First-principles data

* an extra F atom in amorphous Ta36Si14N50, in one cell, at the highest saddle of the easiest endless path, with nearby atoms Ta 2.05, Si 2.09, Ta 2.09, N 2.27, N 2.31, Ta 2.55 Å away, without zero-point energy: RPBE on rescaled r2SCAN geometries (remark: not checked against measurements; for H in metallic glasses such barriers are mostly above the measured ones; a learned potential made the glass) activation energy of permeation (per atom, from F2 gas) -0.66 eV, activation energy of diffusion 2.69 eV
* one additional H atom incorporated in an amorphous Ta36Si14N50 matrix, in one cell, at the highest saddle of the easiest endless path, with nearby atoms Si 1.55, Ta 1.79, N 2.06 Å away, without zero-point energy: PBEsol on rescaled r2SCAN geometries (remark: not checked against measurements; a cell of the glass isn't fully settled; for H in metallic glasses such barriers are mostly above the measured ones; a learned potential made the glass) activation energy of permeation (per atom, from H2 gas) 0.81 eV, activation energy of diffusion 1.09 eV
* one additional O atom incorporated in an amorphous TiSi matrix, mean across simulation boxes, uncorrected for zero-point motion: PBEsol on rescaled r2SCAN geometries (remark: not checked against measurements; for H in metallic glasses such barriers are mostly above the measured ones; a learned potential made the glass) activation energy of permeation (per atom, from triplet O2 gas) -1.97 eV
* one additional H atom incorporated in an amorphous WN matrix, in one cell, at the highest saddle of the easiest endless path, with nearby atoms N 1.27, N 1.33, W 2.01, W 2.25, W 2.52 Å away, without zero-point energy: DFT (r2SCAN) (remark: not checked against measurements; for H in metallic glasses such barriers are mostly above the measured ones; a learned potential made the glass) activation energy of permeation (per atom, from H2 gas) 1.29 eV, activation energy of diffusion 1.67 eV